Computed values

1. Lu3AsS2 in P-3m1: BEEF-vdW formation energy per atom -1.69 eV per atom